{"formula": "Ga5InAs6", "sg": "P3m1", "case": "Ge_Ga center (site 2 of 5), on 1 of 20 sublattice sites", "xc": "DFT (r2SCAN)", "remark": "doubtful", "net magnetic moment of the simulation cell (spin only) [Bohr magnetons]": 0.333, "maximum atom-resolved spin moment [Bohr magnetons]": 0.046}
{"formula": "MnNaO2", "sg": "P2/c", "case": "Pb_Na center, on 1 of 8 sublattice sites", "xc": "PBEsol+U", "remark": "doubtful: the moment doesn't fit the electron count, so bands are partly filled on this k-mesh", "net magnetic moment of the simulation cell (spin only) [Bohr magnetons]": 0.605, "maximum atom-resolved spin moment [Bohr magnetons]": 4.033}
{"formula": "GeBi2Sb2Te7", "sg": "P3m1", "case": "Hf substituting for Sb (site 1 of 2), 1 in 6", "xc": "rVV10", "remark": "doubtful: the moment doesn't fit the electron count, so bands are partly filled on this k-mesh", "net magnetic moment of the simulation cell (spin only) [Bohr magnetons]": 0.533, "maximum atom-resolved spin moment [Bohr magnetons]": 0.088}
{"formula": "ScLuB2O6", "sg": "R-3", "case": "Ti_Lu center, on 1 of 4 sublattice sites", "xc": "mBJ", "net magnetic moment of the simulation cell (spin only) [Bohr magnetons]": 1, "maximum atom-resolved spin moment [Bohr magnetons]": 0.913}
{"formula": "TiSiO4", "sg": "F-43m", "case": "F substituting for O, 6.25% F", "xc": "PBE+U", "net magnetic moment of the simulation cell (spin only) [Bohr magnetons]": 1, "maximum atom-resolved spin moment [Bohr magnetons]": 0.762}
{"formula": "Zn2NiMnTe4", "sg": "Pmm2", "case": "P_Te center (next to 2 Mn and 2 Zn), 25% P doping, +2% biaxial strain in the (001) plane ({001} in the parent tetragonal cell)", "xc": "DFT (r2SCAN)", "remark": "doubtful: the moment doesn't fit the electron count, so bands are partly filled on this k-mesh", "net magnetic moment of the simulation cell (spin only) [Bohr magnetons]": 5.024, "maximum atom-resolved spin moment [Bohr magnetons]": 3.879}
{"formula": "Au3NbSe3S", "sg": "R3m", "case": "W substituting for Nb, 1 in 4", "xc": "DFT-PBE", "remark": "doubtful", "net magnetic moment of the simulation cell (spin only) [Bohr magnetons]": 0.470, "maximum atom-resolved spin moment [Bohr magnetons]": 0.170}
{"formula": "ordered ScGa0.5Al0.5O3", "sg": "R3", "case": "Hf_Sc center (site 1 of 2), on 1 of 8 sublattice sites", "xc": "DFT (r2SCAN)", "remark": "doubtful: the moment doesn't fit the electron count, so bands are partly filled on this k-mesh", "net magnetic moment of the simulation cell (spin only) [Bohr magnetons]": 0.692, "maximum atom-resolved spin moment [Bohr magnetons]": 0.079}
{"formula": "MnTiO3", "sg": "R3c", "case": "V substituting for Ti, 1 in 8", "xc": "DFT-PBEsol", "net magnetic moment of the simulation cell (spin only) [Bohr magnetons]": 1, "maximum atom-resolved spin moment [Bohr magnetons]": 4.139}
{"formula": "ordered Sn1.5Si1.5N4", "sg": "Pm", "case": "Bi_Si center (site 2 of 3), on 1 of 6 sublattice sites", "xc": "r2SCAN+D3(BJ)", "remark": "doubtful", "net magnetic moment of the simulation cell (spin only) [Bohr magnetons]": 0.500, "maximum atom-resolved spin moment [Bohr magnetons]": 0.098}
{"formula": "rutile-type SiO2", "case": "N_O center, on 1 of 16 sublattice sites", "xc": "DFT-PBE", "net magnetic moment of the simulation cell (spin only) [Bohr magnetons]": 1, "maximum atom-resolved spin moment [Bohr magnetons]": 0.762}
{"formula": "BaPbSn2F8", "case": "neutral F vacancy (site 4 of 4) in a sheet, 24-atom cell", "xc": "MS2", "net magnetic moment of the simulation cell (spin only) [Bohr magnetons]": 1, "maximum atom-resolved spin moment [Bohr magnetons]": 0.231}